First-principles data

According to PBEsol ΔSCF on r2SCAN+rVV10 geometries, amorphous Al2O3 with 7.2 OH groups/nm² (remark: one small patch, and a learned potential made the glass; the surface is metastable, as it has a lower form; its calibration, in a metal, may not carry over) has a core-level Al 2p3/2 binding energy (interior line, about 5 Å deep, from the vacuum level, calibrated to one measured line) of 78.93 eV.
According to r2SCAN ΔSCF on r2SCAN+rVV10 geometries, a surface Al atom (bonded to 6 Ru and Al, and to O of the adsorbate; 0.1 Å above the adsorbate-free surface's top heavy atom; one of 2 alike) beside intact adsorbed Si(OEt)4 on bare, unpassivated (110) RuAl (coverage 1.00 per nm²) (remark: its lab check passed, but had no case like this; its calibration, in a metal, may not carry over; at best metastable, as a reacted form is lower) has a core-level Al 2p3/2 binding energy (from the Fermi level, calibrated to one measured line) of 72.21 eV.
At the PBEsol ΔSCF on r2SCAN+rVV10 geometries level, a surface Al atom (bonded to 6 Ni and 4 Al, and to C of the adsorbate; level with the adsorbate-free surface's top heavy atom; one of 2 alike) beside intact adsorbed CF on bare, unpassivated (110) NiAl (coverage 1.08 per nm²) (remark: its lab check passed, but had no case like this; its calibration, in a metal, may not carry over; at best metastable, as a reacted form is lower) shows a core-level Al 2p3/2 binding energy (from the Fermi level, calibrated to one measured line) of 72.59 eV.
According to r2SCAN ΔSCF on r2SCAN+rVV10 geometries, an Al atom (in C2H6Al; bonded to 2 C, and to 2 N of the surface) of reacted AlMe3 (split into C2H6Al (on Al and N) and CH3 (on Al)) on bare, unpassivated (10-10) AlN (coverage 1.08 per nm²) (remark: its lab check passed, but had no case like this; its calibration, in a metal, may not carry over; other products may be lower) has a core-level Al 2p3/2 binding energy (from the vacuum level of the adsorbate-free surface, calibrated to one measured line) of 78.57 eV.